layered hexagonal GaN co-doped with 16.7 cat% Zn and 16.7 cat% Hf, held flat, stress-free, one quasi-random Ga32Zn8Hf8N48 cell; r2SCAN+rVV10; effective coordination number around Ga 3.7; average first-shell bond length of Ga 1.963 angstrom; effective coordination number around Zn 3.7; average first-shell bond length of Zn 2.038 angstrom; effective coordination number around Hf 4.4; average first-shell bond length of Hf 2.085 angstrom
cubic rocksalt (B1) GaN with 25% lutetium substitution on the cation sublattice, stress-free, one quasi-random Ga36Lu12N48 cell; r2SCAN+rVV10; effective coordination number around Ga 5.6; average first-shell bond length of Ga 2.131 angstrom; effective coordination number around Lu 5.9; average first-shell bond length of Lu 2.272 angstrom; effective coordination number around N 5.6; average first-shell bond length of N 2.160 angstrom
Mg-Si co-doped wurtzite GaN with 8.33% Mg and 8.33% Si on the cation sites, stress-free, one quasi-random Ga40Mg4Si4N48 cell; r2SCAN+rVV10; effective coordination number around Ga 3.9; average first-shell bond length of Ga 1.940 angstrom; effective coordination number around Mg 4.0; average first-shell bond length of Mg 2.028 angstrom; effective coordination number around Si 3.9; average first-shell bond length of Si 1.784 angstrom
layered hexagonal GaN alloyed with Y (33.3% of the cation sublattice), flat layers imposed, stress-free, one quasi-random Ga32Y16N48 cell; r2SCAN+rVV10; effective coordination number around Ga 3.6; average first-shell bond length of Ga 1.987 angstrom; effective coordination number around Y 4.6; average first-shell bond length of Y 2.259 angstrom; effective coordination number around N 3.5; average first-shell bond length of N 2.047 angstrom
layered hexagonal (held flat) GaN with Sr on 8.33% of the cation sites and Ti on 8.33% of the cation sites, stress-free, one quasi-random Ga40Sr4Ti4N48 cell; r2SCAN+rVV10; effective coordination number around Ga 3.7; average first-shell bond length of Ga 1.966 angstrom; effective coordination number around Sr 4.7; average first-shell bond length of Sr 2.355 angstrom; effective coordination number around Ti 4.5; average first-shell bond length of Ti 1.999 angstrom
wurtzite GaN with Ca on 8.33% of the cation sites and Zr on 8.33% of the cation sites, (0001) film at -2% biaxial strain, one quasi-random Ga40Ca4Zr4N48 cell; r2SCAN+rVV10; effective coordination number around Ga 3.9; average first-shell bond length of Ga 1.937 angstrom; effective coordination number around Ca 4.0; average first-shell bond length of Ca 2.246 angstrom; effective coordination number around Zr 4.0; average first-shell bond length of Zr 2.061 angstrom
tetragonal Hf0.5Zr0.5O2 in P42/nmc with La at 3.12% and Ga at 3.12% of the cation sites and O vacancies at 1.56% of the O sites for charge neutrality, stress-free, one quasi-random Hf15Zr15LaGaO63 cell; r2SCAN+rVV10; effective coordination number around Ga 4.0; average first-shell bond length of Ga 1.879 angstrom; effective coordination number around O 3.3; average first-shell bond length of O 2.136 angstrom
wurtzite GaN:Be (18.8% of cation sites) with compensating N vacancies (6.25% of N sites), stress-free, one quasi-random Ga39Be9N45 cell; r2SCAN+rVV10; effective coordination number around Ga 3.9; average first-shell bond length of Ga 1.933 angstrom; effective coordination number around Be 3.2; average first-shell bond length of Be 1.707 angstrom; effective coordination number around N 3.7; average first-shell bond length of N 1.875 angstrom
wurtzite GaN with Mg on 4.17% of the cation sites and Hf on 4.17% of the cation sites, stress-free, one quasi-random Ga44Mg2Hf2N48 cell; r2SCAN+rVV10; effective coordination number around Ga 4.0; average first-shell bond length of Ga 1.947 angstrom; effective coordination number around Mg 4.0; average first-shell bond length of Mg 2.044 angstrom; effective coordination number around Hf 4.0; average first-shell bond length of Hf 2.036 angstrom
zinc-blende GaN doped with 6.25% Zn on the cation sublattice and compensated by 2.08% vacancies on the N sublattice, stress-free, one quasi-random Ga45Zn3N47 cell; r2SCAN+rVV10; effective coordination number around Ga 3.9; average first-shell bond length of Ga 1.942 angstrom; effective coordination number around Zn 3.3; average first-shell bond length of Zn 1.964 angstrom; effective coordination number around N 4.0; average first-shell bond length of N 1.943 angstrom
zinc blende GaN with Ge on 6.25% of the cation sites and compensating vacancies on 2.08% of the cation sites, stress-free, one quasi-random Ga44Ge3N48 cell; r2SCAN+rVV10; effective coordination number around Ga 4.0; average first-shell bond length of Ga 1.942 angstrom; effective coordination number around Ge 3.9; average first-shell bond length of Ge 1.872 angstrom; effective coordination number around N 3.9; average first-shell bond length of N 1.936 angstrom
monoclinic (P21/c) ZrO2 with Ga on 6.25% of the cation sites and compensating vacancies on 1.56% of the O sites, clamped to the polar phase's (001) plane at +1% biaxial strain, in its own lowest orientation, one quasi-random Zr30Ga2O63 cell; r2SCAN+rVV10; effective coordination number around Ga 5.1; average first-shell bond length of Ga 1.973 angstrom; effective coordination number around Zr 6.6; average first-shell bond length of Zr 2.128 angstrom; effective coordination number around O 3.3; average first-shell bond length of O 2.120 angstrom
zinc blende GaN with Hf on 18.8% of the cation sites and compensating vacancies on 6.25% of the cation sites, stress-free, one quasi-random Ga36Hf9N48 cell; r2SCAN+rVV10; effective coordination number around Ga 3.9; average first-shell bond length of Ga 1.950 angstrom; effective coordination number around Hf 3.9; average first-shell bond length of Hf 2.043 angstrom; effective coordination number around N 3.7; average first-shell bond length of N 1.965 angstrom
Sc-doped wurtzite GaN with Sc on 25% of cation sites, stress-free, one quasi-random Ga36Sc12N48 cell; r2SCAN+rVV10; effective coordination number around Ga 4.0; average first-shell bond length of Ga 1.955 angstrom; effective coordination number around Sc 4.0; average first-shell bond length of Sc 2.075 angstrom; effective coordination number around N 3.9; average first-shell bond length of N 1.978 angstrom
Sc-doped wurtzite GaN with Sc on 41.7% of cation sites, (0001) film at 0% biaxial strain, one quasi-random Ga28Sc20N48 cell; r2SCAN+rVV10; effective coordination number around Ga 4.0; average first-shell bond length of Ga 1.965 angstrom; effective coordination number around Sc 4.0; average first-shell bond length of Sc 2.078 angstrom; effective coordination number around N 3.9; average first-shell bond length of N 2.004 angstrom
ZrO2 (polar orthorhombic, Pca2_1) co-doped with Ga on 6.25% and Sc on 6.25% of cation sites, with charge-compensating vacancies on 3.12% of the O sublattice, stress-free, one quasi-random Zr28Ga2Sc2O62 cell; r2SCAN+rVV10 (remark: the polar phase is strongly distorted); effective coordination number around Ga 4.9; average first-shell bond length of Ga 1.957 angstrom; effective coordination number around Zr 6.4; average first-shell bond length of Zr 2.133 angstrom; effective coordination number around Sc 5.8; average first-shell bond length of Sc 2.097 angstrom
Lu-doped wurtzite Ga0.75Sc0.25N with Lu on 4.17% of cation sites, stress-free, one quasi-random Ga34Sc12Lu2N48 cell; r2SCAN+rVV10; effective coordination number around Ga 4.0; average first-shell bond length of Ga 1.958 angstrom; effective coordination number around Sc 4.0; average first-shell bond length of Sc 2.080 angstrom; effective coordination number around Lu 4.0; average first-shell bond length of Lu 2.154 angstrom
anatase TiO2 with 2 Ga for Ti and 1 O vacancy in 16 formula units, lowest arrangement found, stress-free, space group P2/m; r2SCAN+rVV10 (remark: not checked against measurements; its symmetry isn't settled); effective number of nearest neighbors around Ga 5; largest Ga displacement magnitude u_max from ideal positions 0.29 angstrom; largest O displacement magnitude u_max from ideal positions 1.21 angstrom
Be-Ti co-doped wurtzite GaN with 16.7% Be and 16.7% Ti on the cation sites, stress-free, one quasi-random Ga32Be8Ti8N48 cell; r2SCAN+rVV10; effective coordination number around Ga 4.0; average first-shell bond length of Ga 1.940 angstrom; effective coordination number around Be 3.8; average first-shell bond length of Be 1.802 angstrom; effective coordination number around Ti 4.0; average first-shell bond length of Ti 1.920 angstrom
anatase TiO2 supercell of 8 formula units with 2 Ga substituting for Ti and 2 Cl for O, lowest arrangement found, stress-free, space group P21; r2SCAN+rVV10 (remark: not checked against measurements; the anatase cell is probably only metastable); effective number of nearest neighbors around Ga 3.3; largest Ga displacement magnitude u_max from ideal positions 0.70 angstrom; largest O displacement magnitude u_max from ideal positions 0.72 angstrom; largest Cl displacement magnitude u_max from ideal positions 0.68 angstrom
layered hexagonal GaN alloyed with Lu (4.17% of the cation sublattice), flat layers imposed, stress-free, one quasi-random Ga46Lu2N48 cell; r2SCAN+rVV10; effective coordination number around Ga 3.5; average first-shell bond length of Ga 1.943 angstrom; effective coordination number around Lu 4.5; average first-shell bond length of Lu 2.168 angstrom; effective coordination number around N 3.5; average first-shell bond length of N 1.949 angstrom
B1-structure Ga0.75Sc0.25N with O at an anion-site fraction of 12.5% and charge-compensating cation vacancies at a cation-site fraction of 4.17%, stress-free, one quasi-random Ga34Sc12N42O6 cell; r2SCAN+rVV10; effective coordination number around Ga 5.8; average first-shell bond length of Ga 2.108 angstrom; effective coordination number around Sc 5.9; average first-shell bond length of Sc 2.179 angstrom; effective coordination number around N 5.7; average first-shell bond length of N 2.125 angstrom
Sc-doped wurtzite GaN with Sc on 50% of cation sites, (0001) film at +1% biaxial strain, one quasi-random Ga24Sc24N48 cell; r2SCAN+rVV10; effective coordination number around Ga 4.0; average first-shell bond length of Ga 1.970 angstrom; effective coordination number around Sc 4.0; average first-shell bond length of Sc 2.097 angstrom; effective coordination number around N 3.9; average first-shell bond length of N 2.024 angstrom
rock salt GaN with Be on 2.08% of the cation sites and O on 2.08% of the anion sites, stress-free, one quasi-random Ga47BeN47O cell; r2SCAN+rVV10; effective coordination number around Ga 6.0; average first-shell bond length of Ga 2.102 angstrom; effective coordination number around Be 3.0; average first-shell bond length of Be 1.726 angstrom; effective coordination number around N 5.9; average first-shell bond length of N 2.093 angstrom
Li-P co-doped wurtzite GaN with 8.33% Li and 8.33% P on the cation sites, stress-free, one quasi-random Ga40Li4P4N48 cell; r2SCAN+rVV10; effective coordination number around Ga 3.7; average first-shell bond length of Ga 1.926 angstrom; effective coordination number around Li 3.9; average first-shell bond length of Li 2.007 angstrom; effective coordination number around P 3.8; average first-shell bond length of P 1.688 angstrom
rock salt Al0.67Sc0.33N with Ga on 50% of the cation sites, stress-free, one quasi-random Ga24Sc16Al8N48 cell; r2SCAN+rVV10; effective coordination number around Ga 5.9; average first-shell bond length of Ga 2.127 angstrom; effective coordination number around Sc 5.9; average first-shell bond length of Sc 2.187 angstrom; effective coordination number around Al 5.9; average first-shell bond length of Al 2.081 angstrom
ZB GaN containing 12.5% zinc and 12.5% silicon (cation basis), stress-free, one quasi-random Ga36Zn6Si6N48 cell; r2SCAN+rVV10; effective coordination number around Ga 3.9; average first-shell bond length of Ga 1.938 angstrom; effective coordination number around Si 3.9; average first-shell bond length of Si 1.770 angstrom; effective coordination number around Zn 3.9; average first-shell bond length of Zn 2.011 angstrom
ZB GaN containing 8.33% magnesium and 8.33% hafnium (cation basis), stress-free, one quasi-random Ga40Mg4Hf4N48 cell; r2SCAN+rVV10; effective coordination number around Ga 4.0; average first-shell bond length of Ga 1.951 angstrom; effective coordination number around Hf 4.0; average first-shell bond length of Hf 2.034 angstrom; effective coordination number around Mg 4.0; average first-shell bond length of Mg 2.050 angstrom
layered hexagonal GaN co-doped with 12.5 cat% Mg and 12.5 cat% Hf, held flat, stress-free, one quasi-random Ga36Mg6Hf6N48 cell; r2SCAN+rVV10; effective coordination number around Ga 3.8; average first-shell bond length of Ga 1.969 angstrom; effective coordination number around Hf 4.5; average first-shell bond length of Hf 2.084 angstrom; effective coordination number around Mg 4.3; average first-shell bond length of Mg 2.101 angstrom
layered hexagonal GaN alloyed with Sc (16.7% of the cation sublattice), flat layers imposed, clamped to the wurtzite phase's (0001) plane at +2% biaxial strain, one quasi-random Ga40Sc8N48 cell; r2SCAN+rVV10; effective coordination number around Ga 3.3; average first-shell bond length of Ga 1.899 angstrom; effective coordination number around Sc 4.2; average first-shell bond length of Sc 2.074 angstrom; effective coordination number around N 3.3; average first-shell bond length of N 1.921 angstrom
Ca-Hf co-doped wurtzite GaN with 25% Ca and 25% Hf on the cation sites, stress-free, one quasi-random Ga24Ca12Hf12N48 cell; r2SCAN+rVV10; effective coordination number around Ga 3.9; average first-shell bond length of Ga 1.970 angstrom; effective coordination number around Ca 4.0; average first-shell bond length of Ca 2.317 angstrom; effective coordination number around Hf 3.9; average first-shell bond length of Hf 2.046 angstrom
Ga,Nb co-doped antipolar orthorhombic Pbca HfO2 with 12.5% Ga and 12.5% Nb on the cation sites, stress-free, one quasi-random Hf24Ga4Nb4O64 cell; r2SCAN+rVV10; effective coordination number around Ga 5.8; average first-shell bond length of Ga 2.048 angstrom; effective coordination number around Hf 6.8; average first-shell bond length of Hf 2.127 angstrom; effective coordination number around Nb 6.6; average first-shell bond length of Nb 2.044 angstrom